DFT results

We ran DFT-r2SCAN on cubic elemental silicon (Fd3̄m) (constant hydrostatic P = 4 GPa, tension ∥ [100], other σ_ij relaxed, σ and ε referenced to the state under P alone) and found that its strain enthalpy at 30% tensile strain is 683.6 meV per atom.
When Cu (Fm-3m) (under a constant hydrostatic pressure of 4 GPa, in tension along [111], other stresses relaxed, stress and strain counted from the hydrostatic state) is calculated with DFT-r2SCAN (remark: past the first instability in r2SCAN), the strain enthalpy at 22.5% tensile strain is 279.2 meV per atom, the strain enthalpy at 25% tensile strain is 324.4 meV per atom, the strain enthalpy at 27.5% tensile strain is 369.0 meV per atom and the strain enthalpy at 30% tensile strain is 412.5 meV per atom.